Relaxed structures from a DFT study of Hf on Zr's site next to Hf on Zr's site in ZrO2 (P21/c)

They can include metastable forms, forms that only their symmetry keeps from distorting, and reference structures, such as a clean host or a free molecule. Many lattices were held, and may come from another functional. Learned potentials proposed many of the starting structures, and made any amorphous part.

A supercell with the defect (2 Hf, 96 O and 46 Zr atoms), relaxed in r2SCAN:
144
Lattice="-4.2917 -10.4497 -5.2508 4.2917 -10.4497 5.2508 -11.1685 5.2249 5.2802" pbc="T T T"
Hf -3.394 -10.232 -3.725
O -4.95 -9.114 -2.751
O -4.474 -11.778 -2.508
O -4.488 -6.567 -2.498
O -2.617 -14.776 -1.828
O -2.624 -9.557 -1.839
O -7.769 -9.55 -1.818
O -2.616 -4.326 -1.828
Zr -6.057 -10.669 -1.513
Zr -6.058 -5.444 -1.511
Zr -3.816 -13.28 -1.101
Zr -8.972 -8.057 -1.089
Zr -3.815 -8.059 -1.102
O -2.103 -17.39 -0.793
O -7.258 -12.163 -0.783
O -2.103 -12.164 -0.793
O -12.41 -6.941 -0.776
O -7.26 -6.937 -0.782
O -2.104 -6.94 -0.794
O -0.239 -19.646 -0.12
O -5.388 -14.402 -0.112
O -0.235 -14.405 -0.122
O -10.542 -9.179 -0.102
O -5.388 -9.177 -0.115
O -0.237 -9.179 -0.123
O -10.543 -3.954 -0.102
O -5.386 -3.951 -0.112
O -0.235 -3.95 -0.123
O -4.917 -11.721 0.128
O -10.072 -6.496 0.141
O -4.918 -6.495 0.132
O -3.048 -13.961 0.801
O -8.201 -8.737 0.812
O -3.046 -8.737 0.8
O -13.365 -3.521 0.825
O -8.201 -3.513 0.811
O -3.044 -3.507 0.801
Zr -1.335 -18.07 1.109
Zr -6.489 -12.843 1.118
Zr -1.335 -12.842 1.109
Zr -11.648 -7.613 1.129
Zr -6.489 -7.617 1.119
Zr -1.334 -7.618 1.109
Zr -11.65 -2.397 1.127
Zr -6.489 -2.393 1.119
Zr -1.331 -2.384 1.103
Zr -4.247 -15.455 1.53
Zr 0.904 -15.455 1.521
Zr -9.403 -10.23 1.54
Zr -4.248 -10.23 1.53
Zr 0.908 -10.232 1.525
Zr -9.402 -5.005 1.54
Zr -4.246 -5.003 1.53
Zr 0.904 -5.004 1.522
Zr -4.248 0.22 1.531
O -2.535 -16.574 1.838
O -7.69 -11.349 1.848
O -2.536 -11.349 1.838
O -12.854 -6.119 1.85
O -7.691 -6.125 1.849
O -2.535 -6.123 1.837
O -7.69 -0.9 1.848
O -2.536 -0.9 1.84
O -5.819 -14.334 2.518
O -0.664 -14.332 2.51
O -10.973 -9.109 2.528
O -5.819 -9.109 2.518
O -0.66 -9.109 2.51
O -10.973 -3.885 2.527
O -5.819 -3.884 2.519
O -0.665 -3.877 2.509
O -5.818 1.341 2.519
O -5.35 -17.015 2.761
O -10.504 -11.798 2.771
O -5.35 -11.791 2.76
O -0.195 -11.79 2.752
O -10.508 -6.566 2.77
O -5.35 -6.565 2.762
O -0.195 -6.565 2.752
O -10.504 -1.342 2.77
O -5.35 -1.341 2.762
O -8.632 -14.775 3.44
O -3.478 -14.775 3.432
O -8.633 -9.551 3.443
O 1.685 -9.555 3.43
O -3.478 -9.55 3.431
O -8.632 -4.325 3.442
O -3.479 -4.326 3.432
O -8.634 0.899 3.442
Zr -6.92 -15.894 3.748
Zr -6.922 -10.672 3.75
Zr -1.767 -10.67 3.74
Zr -6.921 -5.445 3.75
Zr -1.766 -5.445 3.739
Zr -6.921 -0.22 3.75
Zr -12.073 -10.671 3.758
Zr -12.077 -5.443 3.755
Zr -12.073 -0.219 3.758
Zr -9.838 -13.29 4.176
Zr -4.68 -13.282 4.161
Zr 0.482 -13.278 4.152
Zr -9.834 -8.057 4.171
Zr -4.68 -8.058 4.161
Zr 0.479 -8.062 4.15
Zr -9.834 -2.832 4.17
Zr -4.679 -2.832 4.162
Zr -9.833 2.395 4.171
O -8.124 -12.167 4.479
O -2.968 -12.162 4.469
O 2.197 -12.154 4.454
O -8.122 -6.937 4.48
O -2.968 -6.938 4.468
O -8.121 -1.714 4.479
O -6.251 -9.179 5.148
O -1.097 -9.179 5.138
O -6.251 -3.954 5.152
O -10.933 -11.724 5.402
O -5.783 -11.723 5.392
O -0.626 -11.721 5.382
O -10.931 -6.496 5.403
O -5.781 -6.498 5.394
O -0.626 -6.496 5.381
O -10.933 -1.27 5.401
O -5.781 -1.272 5.392
O -10.93 3.972 5.4
O -9.065 -8.735 6.074
O -3.909 -8.738 6.062
O 1.241 -8.734 6.056
O -9.066 -3.51 6.073
O -3.91 -3.512 6.063
O -9.066 1.715 6.072
Zr -7.354 -7.616 6.382
Zr -2.197 -7.618 6.368
Zr -7.353 -2.395 6.381
Zr -5.111 -10.231 6.791
Zr -5.111 -5.006 6.793
O -8.553 -11.349 7.108
O -8.544 -6.118 7.118
O -3.4 -6.125 7.098
O -8.552 -0.898 7.107
O -6.68 -9.108 7.778
O -6.695 -3.897 7.788
O -6.219 -6.561 8.031
Hf -7.774 -5.442 9.005
